{"formula": "unpassivated (0001) face of hexagonal La2O3", "case": "ordered monolayer of the sulfonic acid C18H38O3S (R-SO3H → RSO3* + H*, R = octadecyl, H* on a surface anion), surface density 2.99 molecules per nm², 2 in each cell", "xc": "rev-vdW-DF2", "remark": "this kind of calculation missed its lab check; such tilts were far too large; includes a rearrangement of the surface", "mean tilt of the tails from the surface normal [degrees]": 59}
{"formula": "bare (110) surface of RuO2", "case": "ordered monolayer of the carboxylic acid C7H6O2 (R-COOH → RCOO* + H*, R = phenyl, H* on a surface anion), surface density 5.1 molecules per nm², 2 in each cell", "xc": "rev-vdW-DF2", "remark": "this kind of calculation missed its lab check; r2SCAN+rVV10's magnetism here may be an artefact; such tilts were far too large; not every molecule is bonded to the surface; protons moved, so the layer isn't quite the equation's product; without spin, though the layer may be magnetic", "mean tilt of the tails from the surface normal [degrees]": 1.5}
{"formula": "bare (100) surface of MgO", "case": "ordered monolayer of the phosphonic acid C12H27O3P (R-PO(OH)2 → RPO3H* + H*, R = dodecyl, H* on a surface anion), surface density 4.55 molecules per nm², 2 in each cell", "xc": "rev-vdW-DF2", "remark": "this kind of calculation missed its lab check; such tilts were far too large; protons moved, so the layer isn't quite the equation's product; the molecules pull a cation off the surface, and may etch it", "mean tilt of the tails from the surface normal [degrees]": 39}